First-principles data

Ni(PF₃)₄ adsorbed on (111)-oriented, Ni/Si-terminated NiSi after prior adsorption of 3.9 I atoms per nm², cell cross-section 1.54 nm^2 by rev-vdW-DF2 → intra-adsorbate Ni–P bond length 2.10 Å, intra-adsorbate F–P bond length 1.58 Å